{"compound": "an O vacancy with added N near the interface of amorphous HfO2 on amorphous SiO2", "system": "0.3 Å into the amorphous HfO2 from interface 1", "method": "HSE06", "remark": "one site in one model", "total spin magnetic moment (q = +2) [μ_B]": 1, "distance from the N atom to its nearest bonded neighbor, O, in the +2 charge state [Å]": 1.357, "IAO charge of the N atom, charge state +2 [e]": -0.34, "maximum on-site spin moment from Hirshfeld partitioning, on N, charge state +2 [μ_B]": 0.62}